reaction Rh(EtCp)(cod)* → Rh(cyclo[C(CHCH3)CHCHCHCH])(cod)* + H* on Rh(100), cod: 1,5-cyclooctadiene | harmonic transition-state theory on r2SCAN+rVV10//rev-vdW-DF2 (remark: the same calculation in rev-vdW-DF2 missed its lab check on barriers; an adsorbed state has a lower form, perhaps behind a barrier) | log10(k1/s⁻¹), forward step, T = 200 °C: 11.9 | log10(k1/s⁻¹), forward step, T = 300 °C: 12.1 | log10(k1/s⁻¹), forward step, T = 400 °C: 12.2
reaction MoCp(CO)2(NO)* + H* → Mo(CO)2(NO)* + CpH* on Mo(111) | harmonic transition-state theory on RPBE//rev-vdW-DF2 (remark: an adsorbate's ring lies on the surface, and has nearly left its metal; the saddle is only one stage's, and another may be higher; DFT didn't follow the whole path) | log10 of the site-normalized forward rate constant in s⁻¹ at unit coverages, 200 °C: -5.0 | log10 of the site-normalized forward rate constant in s⁻¹ at unit coverages, 300 °C: -1.8 | log10 of the site-normalized forward rate constant in s⁻¹ at unit coverages, 400 °C: 0.4
reaction HfCpN* → Hf(Cp)* + N* on Hf/N-terminated HfN(100) | harmonic transition-state theory on optB88-vdW//rev-vdW-DF2 (remark: the same calculation in rev-vdW-DF2 missed its lab check on barriers) | log10(k1/s⁻¹), forward step, T = 200 °C: -16.1 | log10(k1/s⁻¹), forward step, T = 300 °C: -11.1 | log10(k1/s⁻¹), forward step, T = 400 °C: -7.5 | base-10 logarithm of the per-site reverse rate constant in s⁻¹ at 300 °C and unit coverages: 10.5
reaction Ru(C2H5)Cp(CO)2* → RuCp(CO)2* + C2H5* on Ru(0001) precovered with 10.1 O per nm², cell cross-section 1.59 nm^2 | harmonic transition-state theory on optB88-vdW//rev-vdW-DF2 (remark: the same calculation in rev-vdW-DF2 missed its lab check on clean surfaces' barriers; may be too fast, as any rise to the separated fragments isn't counted) | log10(k1/s⁻¹), forward step, T = 200 °C: 6.9